Computed values

Q: What does r2SCAN+rVV10 give for the reaction C2H4(g) → C2H4* (addition to dangling bonds; one C atom bonds to each site) at two neighbouring top atoms (bare C and bare C) on otherwise H-covered 4H-SiC(000-1) (0.98 nm² cell) (remark: its electronic state is in doubt)?
A: The C-C distance at the transition state (a bond that the reaction forms, shorter of two) is 2.68 Å, the C-C distance at the transition state (a bond that the reaction forms, longer of two) is 2.69 Å and the lower bound on ν‡ (imaginary mode, absolute value) is 105 cm^-1.

Q: What does r2SCAN+rVV10 give for the reaction C2F3O2* → CF3* + CO2 at a full inhibitor layer of CF3COOH (bound by CF3COOH → C2O2F3* + ½ H2; 6.3 per nm²) on Ru (0001), bare (1.57 nm² cell) (remark: other bonds change too)?
A: The C-C distance at the transition state, for a bond that the reaction breaks is 1.99 Å, the O-Ru interatomic distance at the TS geometry (shorter of two bonds broken in the reaction) is 2.03 Å, the oxygen–ruthenium distance in the transition state for the longer of the two such bonds broken in the reaction is 2.92 Å and the lower limit on the imaginary-mode wavenumber at the TS is 265 cm^-1.